Computed values

| formula | space group | system | theory | minimum distance between the two lutetium atoms [Å] |
|---|---|---|---|---|
| Sr5LuO12 | #6 | large pair separation | GGA-PBEsol | 4.189 |
| LuTi7Co8 | Fd-3m | far pair | r²SCAN | 5.241 |